B2GP-PLYP-D3(BJ)//ωB97X-D3(BJ) predicts that the gas-phase dissociative ionization e⁻ + ZnMe(OiPr) → Zn(OiPr) + CH3⁺ + 2 e⁻ (remark: not checked against measurements) has a 0 K thermochemical limit for the reaction of 12.91 eV.
r2SCAN+rVV10 gives the reaction In(CH3)2* → InCH3* + CH3* (decomposition of an adsorbed fragment; the group's CH3 moves to a surface Ga atom that is three or more bonds from its site, and its In atom bonds to a surface N atom that is two bonds from its site) at two bonded surface atoms (Ga-H and N-In(CH3)2) on GaN (101̄0) surface, otherwise clean (slab model with a 1.32 nm² lateral cell) (remark: not checked against measurements; the surface rearranged as it relaxed) a reaction energy of -0.28 eV and a ΔE_rxn, product at the best site found of -0.68 eV.
B3LYP-D4/C-PCM gives the third intermediate in the aqueous cleavage of the B-N bond of B(OH)2-NHSiH3 (a cluster model of SiBN) by F⁻ (3 further explicit waters, etchant at 1 mol/L, associative path; at this point: adduct) a B-N bond distance (bond to the leaving group) of 1.703 Å, a new B–F bond length of 1.455 Å and an entering group–reaction centre–leaving group bond angle of 101 °.
DD-PBE0 on HSE06 geometries predicts that F at an interstitial site next to substitutional Au (Fᵢ–Au_Si) in diamond cubic elemental silicon (charge +1, spin 1/2, about Cs symmetry, nucleus: Au with 6 Si at 2.44 to 2.91 Å and 1 F at 2.57 Å, part of the defect, 2.46 Å from the atom with the most spin) has an integrated spin magnetization in the atom's Voronoi volume of 0.113 electrons.
a mean-field microkinetic model on r2SCAN+rVV10//rev-vdW-DF2 (worse than guessing on published processes) gives thermal ALD of RuAl on Al-terminated RuAl(100) from Ru(Me-amd)2(CO)2, then Al(CH3)2Cl, then H2 (doses: 10 Pa for 2 s then 100 Pa for 10 s then 100 Pa for 10 s, with 5 s purges, Me-amd: N,N'-dimethylacetamidinate) (remark: this model missed its lab check; depends on steps whose barriers are unknown; growth from the precursor alone may be false; the precursor already loosens a ligand as it lands; the model has no sink for the precursor's carbon, so any that stays limits growth; the cycles deposit an excess of the co-reactant's metal, off the film's composition, with solid C favoured; the co-reactant alone keeps depositing its own metal) a net areal density of Al atoms added per cycle at 400 °C of 97 atoms/nm² and a net areal density of Ru atoms added per cycle at 400 °C of 0.27 atoms/nm².
r²SCAN predicts that a S vacancy next to a C-for-S substitution (VS–CS) in 2H-molybdenum(IV) sulfide (2H polytype, at the measured lattice, charge -2, C3v symmetry, local vibrational mode: the highest of 2, 2-fold degenerate) has a change in harmonic wavenumber when the defect's carbon-12 atom is replaced by carbon-13 of -25.9 cm^-1.
ωB97M-V//ωB97X-D3(BJ) predicts that the gas-phase dissociation MgH(tBu)⁺ → MgH⁺ + tBu (remark: not checked against measurements) has an energy of dissociation at 0 K of 1.70 eV.
transition-state theory on ωB97M-V//PBE0-D3(BJ) gives the gas-phase reaction MoOCl3 + H2 → Mo(O)HCl2 + HCl (remark: not checked against measurements) a log10 of the effective first-order rate constant in s⁻¹ for 100 Pa of coreactant at 200 °C of -6.7, a log10 of the effective first-order rate constant in s⁻¹ for 100 Pa of coreactant at 300 °C of -4.8 and a log10 of the effective first-order rate constant in s⁻¹ for 100 Pa of coreactant at 400 °C of -3.5.